Simulation summary

Crystal & Case & Functional & Remark & (+2/0) charge transition level above the VBM of Al₀.₂₅Ga₀.₇₅N [eV] \\
\hline
Si on Ga's site with added H near the interface of Al2O3 on Al0.25Ga0.75N(0001) & 3.4 Å inside Al₀.₂₅Ga₀.₇₅N from interface 1, Al₂O₃/Al₀.₂₅Ga₀.₇₅N on the (0001) Ga face & HISS & one site in one model; the passivant doesn't stay bonded at the defect; the same calculation in HSE06 missed its lab check & 3.13 \\